Simulation summary

We ran r²SCAN on a NbZrSi(0 0 1) slab [#139] and found that its E_surf is 1.93 J/m^2. When an Al2S3(1 0 0) slab [#9] is calculated with r²SCAN (remark: may be polar), the E_surf is 0.66 J/m^2.